First-principles data

HLE16 gives LiScPdGe (F-43m) a birefringence (extraordinary less ordinary index) of 0.000.
DFT-PBEsol gives Zn6SnO8 (Fm-3m) a birefringence (extraordinary less ordinary index) of 0.000.
DFT-PBEsol predicts that zinc-blende aluminum antimonide has a birefringence (extraordinary less ordinary index) of 0.000.